DFT results

Task: estimate the HSE06 result for an N atom (bonded to 2 Si at 1.72 to 1.75 Å with an angle of 90°; 0.0 Å from the defect's centre; 1.2 Å into the amorphous Si3N4 from the interface) at an N dangling bond (backed by two Si) (charge 0; spin moment 1 μB; 1.2 Å into the amorphous Si3N4 from the interface) in a stack of SiO2 on Si3N4 (model 2) (remark: one small model of the interface).
Answer: intrinsic-atomic-orbital (IAO) charge of N (ground state) -0.83 e

Q: What does r2SCAN give for Hf3Ni2Si3 (space group Cmcm) (crystal structure from r²SCAN, cell edges a, b, c in order of increasing length)?
A: The ballistic conductance per area (across the (111) plane) is 0.349 ×10¹⁵ S/m².

Q: What does B2GP-PLYP-D3(BJ)//ωB97X-D3(BJ) give for the gas-phase dissociative electron attachment e⁻ + TiCp(NH2)2 → Ti(NH2)2 + Cp⁻ (remark: not checked against measurements)?
A: The thermochemical threshold energy at 0 K is 2.51 eV.

Task: estimate the CCSD(T)//ωB97X-D3(BJ) result for the gas-phase dissociation InMe(NH3) → In(NH3) + CH3 (remark: not checked against measurements).
Answer: bond dissociation energy at 0 K 2.27 eV

Task: estimate the LAK on r2SCAN geometries result for an O atom (bonded to 3 In; 2.92 Å from the defect) at interstitial H (charge -1; as H on metal; nearest metals In at 1.8 Å, In at 2.3 Å, In at 2.4 Å, Zn at 2.7 Å and In at 3.4 Å) in a-InGaZnO (In:Ga:Zn = 5:1:3) (remark: such values missed their lab check; a learned potential made the glass; usually not the lowest form at this charge; includes a lasting rearrangement of the glass).
Answer: quadrupole coupling C_Q of ¹⁷O 4.65 MHz

Q: What does HSE06 on r2SCAN geometries give for an O atom (bonded to 2 In and 2 Zn; 3.02 Å from the defect) at an O vacancy holding two H (charge 0; as two H on metals; the missing O was bonded to 2 In, 1 Ga and 1 Zn; nearest metals Zn at 1.9 Å, Ga at 2.1 Å, In at 2.5 Å, In at 3.1 Å and In at 3.6 Å) in amorphous In-Ga-Zn oxide (In:Ga:Zn = 3:2:1) (remark: such values missed their lab check; a learned potential made the glass)?
A: The quadrupole coupling C_Q of ¹⁷O is 1.65 MHz.

Task: estimate the ωB97X-D3(BJ) result for gaseous MoO(OH)Cl2I.
Answer: dipole moment 2.12 D

Q: What does r2SCAN give for Os replacing Si in β-Si3N4 (N↑ − N↓ equivalent to 1 μB at q = -1 and 0 μB at q = -2, higher-lying local minimum at q = -2) (remark: one charge is never the lowest (negative U); a lower electronic state was found; such barriers missed their lab check, and real ones can be far lower)?
A: The classical capture barrier from the configuration-coordinate curves (electron capture at charge -1) is 0.03 eV and the Marcus capture barrier (electron capture at charge -1) is 0.02 eV.

Task: estimate the optB88-vdW//r2SCAN+rVV10 result for the reaction [C5H4N]* + MoO2Cl2 → Cl* + [C5H4N]MoO2Cl* at a full inhibitor layer of pyridine (bound by pyridine → C5H4N* + H*; 3.8 per nm²) on bare C54-TiSi2(001) (1.57 nm² cell) (remark: not checked against measurements; from a constrained structure, not a true saddle; the slab has a lower form).
Answer: transition-state energy (relative to the separated reactants) -0.20 eV

Task: estimate the r2SCAN + Landauer transport result for Ta substituting for Si at the Σ11 (113)[1-10] symmetric tilt grain boundary in fluorite CoSi2 (1.07 solute atoms per nm²) (remark: this method missed its lab check on pure metals' clean boundaries; may not be converged).
Answer: specific resistance added to the clean boundary's 0.49 fΩ m², specific resistance 2.48 fΩ m², mean electron reflection probability 66.5 % and Landauer conductance per area 0.2686 ×10¹⁵ S/m²

Q: What does rev-vdW-DF2 give for CHC adsorbed on Rh(111) already carrying 4.0 CH3C adsorbates per square nanometre (A = 1.01 nm²)?
A: The shortest bond from adsorbate C to surface Rh is 1.93 Å, the C-C bond length within the adsorbate is 1.39 Å and the C-H bond length within the adsorbate is 1.09 Å.

Task: estimate the PBEsol + Boltzmann transport with a constant mean free path result for LaNiSi (space group I41md) (r2SCAN structure) (remark: the same calculation in r2SCAN missed its lab check; a component's sign depends on the scattering that is assumed).
Answer: ordinary weak-field Hall coefficient at 295 K (negative if electron-like) (field along a) 2.89 ×10⁻¹⁰ m³/C, ordinary weak-field Hall coefficient at 295 K (negative if electron-like) (field along c) -0.493 ×10⁻¹⁰ m³/C and ordinary weak-field Hall coefficient at 295 K (negative if electron-like) (averaged over directions) 1.76 ×10⁻¹⁰ m³/C

Q: What does HSE06 on r2SCAN geometries give for a Zn atom (bonded to 4 O; 2.20 Å from the defect) at interstitial H (charge -1; as a hydroxyl; nearest metals Zn at 2.2 Å, Zn at 2.3 Å, In at 2.5 Å, Zn at 2.7 Å and Zn at 2.9 Å) in amorphous In-Ga-Zn oxide (In:Ga:Zn = 1:1:4) (remark: such values missed their lab check; a learned potential made the glass; metals trap two of the electrons, and in HSE06 such forms are almost never as stable as charge +1; includes a lasting rearrangement of the glass)?
A: The quadrupole coupling C_Q of ⁶⁷Zn is -23.4 MHz.

Task: estimate the r2SCAN-D4/SMD//B3LYP-D4 result for the Si–O bond-breaking reaction in the etching of SiGe oxide by aqueous HF with H3O⁺, modeled by the SiF3-OGe(OH)3 cluster (associative route in 1 M pre-associated etchant with 3 extra explicit solvent waters) (remark: this method missed its lab check).
Answer: Gibbs energy of the reactant complex relative to the separated reactants (25 °C) 17.1 kJ/mol, Gibbs energy of the first transition state relative to the separated reactants (Si-F forms and H transfer, 25 °C) 33.3 kJ/mol, Gibbs energy of the first intermediate relative to the separated reactants (adduct, 25 °C) 9.5 kJ/mol, Gibbs energy of the second transition state relative to the separated reactants (Si-O forms, 25 °C) 28.2 kJ/mol, Gibbs energy of the second intermediate relative to the separated reactants (adduct, 25 °C) 27.4 kJ/mol and Gibbs energy of the third intermediate relative to the separated reactants (adduct, 25 °C) 16.3 kJ/mol

Q: What does HISS give for F occupying the oxygen site in a-InGaZnO4 cooled from the melt at 270 K/ps (remark: a learned potential made the glass; not checked against measurements; some of its traps are shallow in r2SCAN, and may ionise in a larger cell)?
A: The standard deviation over sites of the transition level (+1/-1) is 0.27 eV.

Q: What does PBEsol give for an Al vacancy defect in Al2Ca (space group Fd-3m) (remark: the same calculation in r2SCAN missed its lab check on diffusion in compounds)?
A: The migration barrier is 0.79 eV and the activation energy of diffusion, formation plus migration (stoichiometric crystal at 300 °C) is 2.09 eV.

Task: estimate the r2SCAN + T-matrix and Boltzmann transport result for substitutional Ru in diamond (C) (charge state 0, 1×10²⁰ defects per cm³) (remark: this method missed its lab check).
Answer: reduction of the lattice thermal conductivity at 300 K 77 % and added thermal resistivity at 300 K 1.4 m K/kW

Q: What does HSE06//r2SCAN+rVV10 give for bare InP(110) (remark: a thin slab's edges, which may be those of its other face)?
A: The valence band maximum relative to the vacuum level is -5.60 eV and the conduction band minimum relative to the vacuum level is -3.91 eV.

Q: What does r2SCAN-D4//ωB97X-D3(BJ) give for electron-impact dissociative attachment of AsO2F gas forming AsO2 and F⁻ (remark: not checked against measurements)?
A: The thermochemical threshold energy at 0 K is 0.45 eV.

Q: What does scalar-relativistic Hartree-Fock give for the isolated neutral Se–Kr diatomic system (lowest-energy state found, with respect to the isolated atoms) (remark: not checked against measurements)?
A: The interaction energy (0.3 Å apart) is 7905.3 eV, the interaction energy (0.35 Å apart) is 5329.7 eV, the interaction energy (0.4 Å apart) is 3726.2 eV, the interaction energy (0.45 Å apart) is 2654.7 eV, the interaction energy (0.5 Å apart) is 1956.8 eV and the interaction energy (0.6 Å apart) is 1105.0 eV.

Q: What does r2SCAN+rVV10 give for 3-atom Cu nucleus on H-terminated Si(110) (1 H per top Si) (remark: this method missed its lab check; reactions weren't searched for, so a lower one may exist)?
A: The energy of a form that breaks surface bonds, relative to the lowest intact form is -2.10 eV.

Task: estimate the RPBE result for the Ga–vacancy pair moving on the Nb sublattice in bcc Nb (path: the lowest for long-range travel) (remark: an unconfirmed saddle).
Answer: migration barrier 0.57 eV

Task: estimate the r2SCAN+rVV10 result for the reaction Ru(acac)2(CO)2 → Ru(acac)2(CO)* + CO (Ru(acac)2(CO)2 = bis(acetylacetonato)dicarbonylruthenium) on amorphous SiO2 with 4.1×10¹⁴ OH/cm² (supercell area of 1.45 nm²) (remark: one patch of a glass that a learned potential made; the slab has a lower form).
Answer: length of the new Ru-O bond in the product 2.15 Å

Q: What does r2SCAN+rVV10 give for an antiparallel bilayer of PtSe2 on HfS2 with its upper layer shifted 5/12 of the cell's long diagonal from AbC CbA stacking (sites lettered from the bottom, anions in capitals, strained to a common lattice, AbC AcB is at 1/3) (remark: not checked against measurements)?
A: The energy relative to AbC AcB stacking is 10.02 meV per unit cell, the interlayer spacing between the facing atomic planes is 3.167 Å and the electrostatic potential step (vacuum above minus below) is -15.8 mV.